Simulation summary

## amorphous Ga-Zn oxide (Ga:Zn = 1:5), Ga atom (bonded to 4 O; 2.37 Å from the defect) at interstitial H (charge -1; as a hydroxyl; nearest metals Ga at 2.4 Å, Zn at 2.4 Å, Zn at 2.8 Å, Zn at 3.0 Å and Zn at 3.1 Å)
LAK on r²SCAN geometries results
remark: such values missed their lab check; a learned potential made the glass; metals trap two of the electrons, and in HSE06 such forms are almost never as stable as charge +1; includes a lasting rearrangement of the glass
quadrupole coupling C_Q of ⁷¹Ga: -5.8 MHz